DFT results

Q: What does transition-state theory on r2SCAN+rVV10 give for an isolated Ag adatom at the B-type step (triangular microfacet) on Al(111) (remark: this method missed its lab check on barriers; only a scale, as the barrier is under 3 kT)?
A: The Γ_hop per path on the terrace at 25 °C is 1.1e+11 s⁻¹, the Γ_hop per path on the terrace at 100 °C is 1.8e+11 s⁻¹, the Γ_hop per path on the terrace at 250 °C is 3.3e+11 s⁻¹ and the Γ_hop per path on the terrace at 400 °C is 4.5e+11 s⁻¹.

Task: estimate the transition-state theory on RPBE with PBEsol's prefactor result for a single Mo adatom at a B step (with a triangular microfacet) of Pd(111) (remark: the same calculation in r2SCAN+rVV10 missed its lab check on barriers; the adatom is metastable, as it's lower once it enters or rearranges the surface; functionals disagree on its spin; the slab's magnetism may be an artefact; only a scale, as the barrier is under 3 kT).
Answer: Γ_hop per path on the terrace at 25 °C 1.2e+12 s⁻¹, Γ_hop per path on the terrace at 100 °C 1.5e+12 s⁻¹, Γ_hop per path on the terrace at 250 °C 2.1e+12 s⁻¹ and Γ_hop per path on the terrace at 400 °C 2.5e+12 s⁻¹